Simulation summary

PBEsol run on ordered Mg0.5Zn0.25Cd0.25S in I-4 finished: bulk modulus = 63 GPa
optB86b-vdW run on MgZn2SeTe2 in I-4m2 finished: computed Eg = 1.31 eV